First-principles data

According to PBEsol+DMFT, HfTiCN (I4_1md) (constrained to the HfZrCN lattice) has a largest paramagnetic-state d-shell local moment at long times of 0.081 Bohr magnetons, a largest unscreened (instantaneous) d-shell local moment of 1.486 Bohr magnetons and a mass enhancement m*/m of 1.136.
According to PBEsol+DMFT, Y2PdAg (P4/mmm) has a largest paramagnetic-state d-shell local moment at long times of 0.006 Bohr magnetons, a largest unscreened (instantaneous) d-shell local moment of 0.746 Bohr magnetons and a mass enhancement m*/m of 1.004.
At the PBEsol+DMFT level, HfNbIn (I4mm) shows a largest paramagnetic-state d-shell local moment at long times of 0.253 Bohr magnetons, a largest unscreened (instantaneous) d-shell local moment of 1.796 Bohr magnetons and a mass enhancement m*/m of 1.141.
At the PBEsol+DMFT level, HfTi2N2 (Immm) (at 5 GPa) shows a largest paramagnetic-state d-shell local moment at long times of 0.093 Bohr magnetons, a largest unscreened (instantaneous) d-shell local moment of 1.504 Bohr magnetons and a mass enhancement m*/m of 1.138.
At the PBEsol+DMFT level, ZrTi2AgN (P4/mmm) shows a largest paramagnetic-state d-shell local moment at long times of 0.283 Bohr magnetons, a largest unscreened (instantaneous) d-shell local moment of 1.613 Bohr magnetons and a mass enhancement m*/m of 1.308.
According to PBEsol+DMFT, Mo6SnPt (Pm-3) has a largest paramagnetic-state d-shell local moment at long times of 0.049 Bohr magnetons, a largest unscreened (instantaneous) d-shell local moment of 1.773 Bohr magnetons and a mass enhancement m*/m of 1.100.
According to PBEsol+DMFT, Ti4CN2 (I4/mmm) has a largest paramagnetic-state d-shell local moment at long times of 0.156 Bohr magnetons, a largest unscreened (instantaneous) d-shell local moment of 1.553 Bohr magnetons and a mass enhancement m*/m of 1.189.
At the PBEsol+DMFT level, MnPtH6 (R-3) shows a largest paramagnetic-state d-shell local moment at long times of 4.771 Bohr magnetons and a largest unscreened (instantaneous) d-shell local moment of 4.796 Bohr magnetons.
According to PBEsol+DMFT, RuPt (P4/mmm) has a largest paramagnetic-state d-shell local moment at long times of 0.232 Bohr magnetons, a largest unscreened (instantaneous) d-shell local moment of 1.608 Bohr magnetons and a mass enhancement m*/m of 1.193.
At the PBEsol+DMFT level, MnWO4 (P-1) (on the lattice of CuWO4) shows a largest paramagnetic-state d-shell local moment at long times of 4.759 Bohr magnetons and a largest unscreened (instantaneous) d-shell local moment of 4.785 Bohr magnetons.
According to PBEsol+DMFT, VZrS3Te (P3m1) (constrained to the HfZrS3Te lattice) has a largest paramagnetic-state d-shell local moment at long times of 1.441 Bohr magnetons, a largest unscreened (instantaneous) d-shell local moment of 2.204 Bohr magnetons and a mass enhancement m*/m of 2.683.
According to PBEsol+DMFT, Y2ZnNiB2N2 (P-4m2) has a largest paramagnetic-state d-shell local moment at long times of 0.061 Bohr magnetons, a largest unscreened (instantaneous) d-shell local moment of 1.018 Bohr magnetons and a mass enhancement m*/m of 1.095.
According to PBEsol+DMFT, MnRu3Ga2 (P-3m1) has a largest paramagnetic-state d-shell local moment at long times of 3.004 Bohr magnetons and a largest unscreened (instantaneous) d-shell local moment of 3.296 Bohr magnetons.
According to PBEsol+DMFT, CrCuSe4 (P2/m) (constrained to the CrAuSe4 lattice) has a largest paramagnetic-state d-shell local moment at long times of 3.246 Bohr magnetons and a largest unscreened (instantaneous) d-shell local moment of 3.473 Bohr magnetons.
At the PBEsol+DMFT level, Ba2CrSbSO5 (I4mm) shows a largest paramagnetic-state d-shell local moment at long times of 2.991 Bohr magnetons and a largest unscreened (instantaneous) d-shell local moment of 3.137 Bohr magnetons.
According to PBEsol+DMFT, Hf2NbTiN4 (Pmm2) has a largest paramagnetic-state d-shell local moment at long times of 0.109 Bohr magnetons, a largest unscreened (instantaneous) d-shell local moment of 1.608 Bohr magnetons and a mass enhancement m*/m of 1.127.